Compound  Space group  System  Method  Relative volume change [%]
trigonal Sr3PbSn2O9  P-3m1  pressure: 4 GPa  HSE06 hybrid DFT  -2.411
Hf4SnS9Se  P3m1  at 2 GPa  HSE06+D3  -6.678